{"formula": "rhombohedral BaBiO3", "case": "Al substituting for Bi (site 1 of 2), 1 in 8", "xc": "r2SCAN+SOC", "remark": "doubtful: it includes the strain energy of another functional's geometry", "substitution energy [eV]": -4.00}
{"formula": "RbBrCl2", "sg": "P6_3/mmc", "case": "selenium substitutional on bromine (SeBr), 1 in 8", "xc": "r2SCAN meta-GGA", "substitution energy [eV]": 1.28}